Computed values

| crystal | symmetry | case | functional | ΔH$_f$ [eV atom⁻¹] |
|---|---|---|---|---|
| BiSbTe$_3$ | P2$_1$/m, monoclinic | 2D form, 1 layer | PBE+D3(BJ) | -0.09 |
| Ta$_6$NbC$_7$ | R$\bar{3}$m, rhombohedral | - | DFT (r2SCAN) | -0.72 |